Calculated properties

Au (Fm-3m, no. 225), Os(Au) / RPBE on r²SCAN geometries / μ(Os) 0 Bohr magnetons